Crystal & Symmetry & Functional & Fermi-level density of states g(EF) in the presence of SOC [per eV per atom] \\
\hline
AgAu2Zn2 & P4/mbm & DFT-r2SCAN & 0.25 \\
WMo2 & C2/m & DFT-r2SCAN & 0.47 \\